Simulation summary

Formula	Case	Method	Remark	Transition level above valence band of 4H-SiC (+1/0) [eV]	Transition level below conduction band of 4H-SiC (+1/0) [eV]	Transition level above valence band of amorphous SiO2 (+1/0) [eV]	Transition level below conduction band of amorphous SiO2 (+1/0) [eV]	Transition level above valence band of 4H-SiC (0/-1) [eV]	Transition level below conduction band of 4H-SiC (0/-1) [eV]
interstitial H close to the interfaces between SiO2 and both polar basal faces of 4H-SiC (model 3)	1.7 Å into the 4H-SiC from interface 1, the Si face, (0001), of 4H-SiC against SiO2, bonded to 1 C at charge +1, bonded to 3 Si at charge -1	HSE06	one site in one model; a metastable level; this method missed its lab check	2.45	0.69	4.95	2.52	1.46	1.68